An O atom (of a hydroxyl; neighbours Ga at 1.88 Å (which has 4 O), Zn at 2.07 Å (5 O); H at 0.969 Å; 0.97 Å from the defect) at interstitial H (charge +1; as a hydroxyl; nearest metals Ga at 2.4 Å, Zn at 2.5 Å, Ga at 2.8 Å, Zn at 2.9 Å and Ga at 3.1 Å) in a-InGaZnO (In:Ga:Zn = 3:2:1) was studied in HSE06 ΔSCF on r2SCAN geometries (remark: a learned potential made the glass; without the cell's charged background, about 0.2 eV higher per unit of positive charge), where its EB(O 1s) − ⟨EB(O 1s, defect-free film)⟩ equals 1.62 eV.